Calculated properties

Task: estimate the DFT (r2SCAN) result for a neutral native P interstitial in Al2 As3 Ga4 P3 (space group #6) (24-atom cell, from the pure elements).
Answer: formation energy 3.39 eV